crystal & space group & case & theory & result \\
\hline
SnPb5SiO8 & Imm2 & - & PBEsol & highest zone-center phonon frequency of the computed cell 819.0 1/cm \\
Ca2VO3 & Immm & -1.6% uniaxial strain along [010] & PBEsol & highest zone-center phonon frequency of the computed cell 509.9 1/cm; largest local magnetic moment (spin contribution) 2.094 μB; energy relative to the unstrained structure 2.807 meV per atom; uniaxial stress (tension positive) -4.891 GPa \\
InPbI2Br & Cm, #8 & - & r2SCAN & highest zone-center phonon frequency of the computed cell 132.4 1/cm \\
Y4RuNi & I422, #97 & - & MACE-MPA-0 (machine-learned potential) & highest zone-center phonon frequency of the computed cell 175.4 1/cm \\